1. YAgSe2 in P2/m, monoclinic: PBEsol average electron effective mass 0.42 m_0
2. AlIn2Si3C3N3 in P31m, trigonal: HSE06 average electron effective mass 0.30 m_0
3. Cs2In2As2O in C2/m: LDA average electron effective mass 0.15 m_0
4. Ga2SnI6 in R3, rhombohedral, atomically thin sheet, layer count 2: LDA average electron effective mass 0.44 m_0
5. LiCu2TaSe2S2 in P2, monoclinic: LDA (remark: doubtful) average electron effective mass 0.94 m_0
6. Al3Ga3P5As in P1: PBEsol average electron effective mass 0.37 m_0
7. Bi5SbS3Te6 in Cm, monoclinic: HSE06+D3(BJ) average electron effective mass 0.35 m_0
8. KPbBr3 in Cmcm, orthorhombic: PBEsol average electron effective mass 0.46 m_0
9. Fr2PoCl4Br2 in I4/mmm, tetragonal: r2SCAN average electron effective mass 0.62 m_0
10. Bi2S2Te in R-3m, rhombohedral: OFR2 average electron effective mass 0.19 m_0
11. CsHgTlCl6 in P312, trigonal: PBEsol average electron effective mass 0.86 m_0
12. AcFBrI in R3m, sheet, 3 layers: rVV10 average electron effective mass 0.51 m_0